Computed values

Within r2SCAN, wurtzite MgTe (uniaxially strained by -3% along [112̄0], zero transverse strain) is found to have an average nearest-neighbor distance of 2.767 Å, a shortest Mg–neighbor distance in the first coordination shell of 2.767 Å and a maximum distance from Mg to its first-shell neighbors of 2.782 Å.
Within r2SCAN, orthorhombic TiNi in Pnma, no. 62 (constrained to the TiIr lattice) is found to have an average nearest-neighbor distance of 2.473 Å and an average Ni-site bond length (11 nearest neighbors) of 2.716 Å.
Within PBEsol, B2PSb in P-4m2 (+1.12% shear strain between [110] and [001]) is found to have an average nearest-neighbor distance of 2.058 Å, a shortest Sb–neighbor distance in the first coordination shell of 2.204 Å and a maximum distance from Sb to its first-shell neighbors of 2.213 Å.
trigonal TiNb₂Au₉ in P3̄m1, no. 164 was studied in r2SCAN, where its average nearest-neighbor distance equals 2.916 Å, its a equals 5.878 Å and its average Ti-site bond length (12 nearest neighbors) equals 2.925 Å.